Simulation summary

compound & space group & case & theory & remark & result \\
\hline
TaPd6Al & P4/mmm & +2% uniaxial strain along [001], other dimensions held & PET-OMat-S (machine-learned potential) & - & strain energy 4.294 meV/atom; uniaxial stress (+ tensile, − compressive) 4.619 GPa \\
Tl$_2$CdTiS$_4$ & I-42m, no. 121 & - & HSE06 hybrid DFT & - & calculated band-gap energy 2.0 eV \\
Hf$_2$NbVO$_8$F$_2$ & Cm, no. 8 & at 2 GPa & HSE06 hybrid DFT & - & calculated band-gap energy 4.6 eV \\
Ti$_4$NbCo$_5$ & P4/mmm, no. 123 & - & r2SCAN meta-GGA & doubtful & density of states within about 0.2 eV of the Fermi energy 0.684 states/eV per atom; spin polarization near E$_F$ 39.34 %; maximum site-projected spin moment 1.404 μ_B \\